Task: estimate the r²SCAN result for orthorhombic Al4NiSr (Cmcm, No. 63).
Answer: calculated density 3.78 g cm⁻³, cohesive energy 3.83 eV atom⁻¹ and N(E_F) 0.315 per eV per atom